Calculated properties

We ran PBE on Hg6PAs (P-6m2) (on the lattice of Ag6PAs) and found that its mean nearest-neighbour distance is 2.642 Å and its first-shell ⟨d⟩ at the Hg site is 2.914 Å.
We ran PBE on Se (Pmma) (remark: doubtful) and found that its mean nearest-neighbour distance is 2.637 Å and its c-axis length is 4.383 Å.